{"compound": "isolated system of one neutral lithium atom and one neutral indium atom", "system": "pair energy minus the sum of the isolated-atom energies, lowest state found", "method": "scalar-relativistic PBE0", "remark": "not checked against measurements", "interatomic potential energy U(r) at r = 1.4 Å [eV]": 7.362, "interatomic potential energy U(r) at r = 1.5 Å [eV]": 5.174, "interatomic potential energy U(r) at r = 1.6 Å [eV]": 3.610, "interatomic potential energy U(r) at r = 1.8 Å [eV]": 1.670, "interatomic potential energy U(r) at r = 2 Å [eV]": 0.563, "interatomic potential energy U(r) at r = 2.2 Å [eV]": -0.181}
{"compound": "an isolated pair of neutral Ca and Ir atoms", "system": "lowest electronic state found, relative to the separate atoms", "method": "scalar-relativistic PBE0", "remark": "not checked against measurements; lacks spin-orbit coupling, which matters here", "interatomic potential energy U(r) at r = 1 Å [eV]": 138.0, "interatomic potential energy U(r) at r = 1.1 Å [eV]": 84.57, "interatomic potential energy U(r) at r = 1.2 Å [eV]": 51.42, "interatomic potential energy U(r) at r = 1.3 Å [eV]": 30.45, "interatomic potential energy U(r) at r = 1.4 Å [eV]": 17.22, "interatomic potential energy U(r) at r = 1.5 Å [eV]": 9.023}
{"compound": "isolated system of one neutral helium atom and one neutral titanium atom", "system": "pair energy minus the sum of the isolated-atom energies, lowest state found", "method": "scalar-relativistic ωB97M-V", "remark": "not checked against measurements", "interatomic potential energy U(r) at r = 0.6 Å [eV]": 76.60, "interatomic potential energy U(r) at r = 0.7 Å [eV]": 48.56, "interatomic potential energy U(r) at r = 0.8 Å [eV]": 31.91, "interatomic potential energy U(r) at r = 0.9 Å [eV]": 21.11, "interatomic potential energy U(r) at r = 1 Å [eV]": 13.86, "interatomic potential energy U(r) at r = 1.1 Å [eV]": 9.032}
{"compound": "isolated system of one neutral potassium atom and one neutral osmium atom", "system": "pair energy minus the sum of the isolated-atom energies, lowest state found", "method": "scalar-relativistic PBE0", "remark": "not checked against measurements; lacks spin-orbit coupling, which matters here", "interatomic potential energy U(r) at r = 1.6 Å [eV]": 9.165, "interatomic potential energy U(r) at r = 1.8 Å [eV]": 3.572, "interatomic potential energy U(r) at r = 2 Å [eV]": 1.290, "interatomic potential energy U(r) at r = 2.2 Å [eV]": 0.001, "interatomic potential energy U(r) at r = 2.4 Å [eV]": -0.731}
{"compound": "isolated system of one neutral argon atom and one neutral barium atom", "system": "pair energy minus the sum of the isolated-atom energies, lowest state found", "method": "scalar-relativistic CCSD(T)", "remark": "not checked against measurements", "interatomic potential energy U(r) at r = 1.5 Å [eV]": 35.19, "interatomic potential energy U(r) at r = 1.6 Å [eV]": 25.47, "interatomic potential energy U(r) at r = 1.8 Å [eV]": 13.48, "interatomic potential energy U(r) at r = 2 Å [eV]": 7.071, "interatomic potential energy U(r) at r = 2.2 Å [eV]": 3.652, "interatomic potential energy U(r) at r = 2.4 Å [eV]": 1.874}
{"compound": "isolated system of one neutral krypton atom and one neutral lead atom", "system": "pair energy minus the sum of the isolated-atom energies, lowest state found", "method": "scalar-relativistic r2SCAN", "remark": "not checked against measurements", "interatomic potential energy U(r) at r = 0.8 Å [eV]": 684.7, "interatomic potential energy U(r) at r = 0.9 Å [eV]": 425.4, "interatomic potential energy U(r) at r = 1 Å [eV]": 270.6}
{"compound": "isolated system of one neutral magnesium atom and one neutral arsenic atom", "system": "pair energy minus the sum of the isolated-atom energies, lowest state found", "method": "scalar-relativistic ωB97M-V", "remark": "not checked against measurements", "interatomic potential energy U(r) at r = 1.8 Å [eV]": 3.050, "interatomic potential energy U(r) at r = 2 Å [eV]": 0.916, "interatomic potential energy U(r) at r = 2.2 Å [eV]": 0.062, "interatomic potential energy U(r) at r = 2.4 Å [eV]": -0.303}
{"compound": "isolated system of one neutral rubidium atom and one neutral lutetium atom", "system": "pair energy minus the sum of the isolated-atom energies, lowest state found", "method": "scalar-relativistic r2SCAN", "remark": "not checked against measurements", "interatomic potential energy U(r) at r = 2.4 Å [eV]": 1.641, "interatomic potential energy U(r) at r = 2.6 Å [eV]": 0.790, "interatomic potential energy U(r) at r = 2.8 Å [eV]": 0.302, "interatomic potential energy U(r) at r = 3 Å [eV]": 0.031, "interatomic potential energy U(r) at r = 3.25 Å [eV]": -0.109}
{"compound": "isolated system of one neutral bromine atom and one neutral lead atom", "system": "pair energy minus the sum of the isolated-atom energies, lowest state found", "method": "scalar-relativistic r2SCAN", "remark": "not checked against measurements; lacks spin-orbit coupling, which matters here", "interatomic potential energy U(r) at r = 1.1 Å [eV]": 163.2, "interatomic potential energy U(r) at r = 1.2 Å [eV]": 106.8, "interatomic potential energy U(r) at r = 1.3 Å [eV]": 70.64, "interatomic potential energy U(r) at r = 1.4 Å [eV]": 46.78, "interatomic potential energy U(r) at r = 1.5 Å [eV]": 30.66, "interatomic potential energy U(r) at r = 1.6 Å [eV]": 19.61}
{"compound": "isolated system of one neutral arsenic atom and one neutral yttrium atom", "system": "pair energy minus the sum of the isolated-atom energies, lowest state found", "method": "scalar-relativistic r2SCAN", "remark": "not checked against measurements", "interatomic potential energy U(r) at r = 1.3 Å [eV]": 45.99, "interatomic potential energy U(r) at r = 1.4 Å [eV]": 30.37, "interatomic potential energy U(r) at r = 1.5 Å [eV]": 19.83, "interatomic potential energy U(r) at r = 1.6 Å [eV]": 12.32, "interatomic potential energy U(r) at r = 1.8 Å [eV]": 3.679, "interatomic potential energy U(r) at r = 2 Å [eV]": -0.693}
{"compound": "isolated system of one neutral sodium atom and one neutral phosphorus atom", "system": "pair energy minus the sum of the isolated-atom energies, lowest state found", "method": "scalar-relativistic Hartree-Fock", "remark": "not checked against measurements", "interatomic potential energy U(r) at r = 0.8 Å [eV]": 98.91, "interatomic potential energy U(r) at r = 0.9 Å [eV]": 62.93, "interatomic potential energy U(r) at r = 1 Å [eV]": 42.01, "interatomic potential energy U(r) at r = 1.1 Å [eV]": 29.29, "interatomic potential energy U(r) at r = 1.2 Å [eV]": 21.20, "interatomic potential energy U(r) at r = 1.3 Å [eV]": 15.80}
{"compound": "isolated system of one neutral lithium atom and one neutral thallium atom", "system": "pair energy minus the sum of the isolated-atom energies, lowest state found", "method": "scalar-relativistic PBE0", "remark": "not checked against measurements; lacks spin-orbit coupling, which matters here", "interatomic potential energy U(r) at r = 1.3 Å [eV]": 12.49, "interatomic potential energy U(r) at r = 1.4 Å [eV]": 8.610, "interatomic potential energy U(r) at r = 1.5 Å [eV]": 5.931, "interatomic potential energy U(r) at r = 1.6 Å [eV]": 4.064, "interatomic potential energy U(r) at r = 1.8 Å [eV]": 1.848, "interatomic potential energy U(r) at r = 2 Å [eV]": 0.635}
{"compound": "isolated system of one neutral zinc atom and one neutral gallium atom", "system": "pair energy minus the sum of the isolated-atom energies, lowest state found", "method": "scalar-relativistic Hartree-Fock", "remark": "not checked against measurements", "interatomic potential energy U(r) at r = 1.2 Å [eV]": 39.70, "interatomic potential energy U(r) at r = 1.3 Å [eV]": 25.86, "interatomic potential energy U(r) at r = 1.4 Å [eV]": 17.25, "interatomic potential energy U(r) at r = 1.5 Å [eV]": 11.74, "interatomic potential energy U(r) at r = 1.6 Å [eV]": 8.149, "interatomic potential energy U(r) at r = 1.8 Å [eV]": 4.198}
{"compound": "an isolated pair of neutral Tc and Au atoms", "system": "lowest electronic state found, relative to the separate atoms", "method": "scalar-relativistic PBE0", "remark": "not checked against measurements", "interatomic potential energy U(r) at r = 0.4 Å [eV]": 7722.8, "interatomic potential energy U(r) at r = 0.45 Å [eV]": 5372.2, "interatomic potential energy U(r) at r = 0.5 Å [eV]": 3822.4, "interatomic potential energy U(r) at r = 0.6 Å [eV]": 2088.2, "interatomic potential energy U(r) at r = 0.7 Å [eV]": 1209.2, "interatomic potential energy U(r) at r = 0.8 Å [eV]": 710.8}
{"compound": "isolated system of one neutral chromium atom and one neutral cesium atom", "system": "pair energy minus the sum of the isolated-atom energies, lowest state found", "method": "scalar-relativistic ωB97M-V", "remark": "not checked against measurements", "interatomic potential energy U(r) at r = 0.3 Å [eV]": 8238.1, "interatomic potential energy U(r) at r = 0.35 Å [eV]": 5573.3, "interatomic potential energy U(r) at r = 0.4 Å [eV]": 3929.4, "interatomic potential energy U(r) at r = 0.45 Å [eV]": 2834.2, "interatomic potential energy U(r) at r = 0.5 Å [eV]": 2047.7, "interatomic potential energy U(r) at r = 0.6 Å [eV]": 1108.5}
{"compound": "an isolated pair of neutral Xe and Hg atoms", "system": "lowest electronic state found, relative to the separate atoms", "method": "scalar-relativistic Hartree-Fock", "remark": "not checked against measurements", "interatomic potential energy U(r) at r = 0.4 Å [eV]": 9134.4, "interatomic potential energy U(r) at r = 0.45 Å [eV]": 6412.1, "interatomic potential energy U(r) at r = 0.5 Å [eV]": 4663.6, "interatomic potential energy U(r) at r = 0.6 Å [eV]": 2629.9, "interatomic potential energy U(r) at r = 0.7 Å [eV]": 1537.4, "interatomic potential energy U(r) at r = 0.8 Å [eV]": 939.1}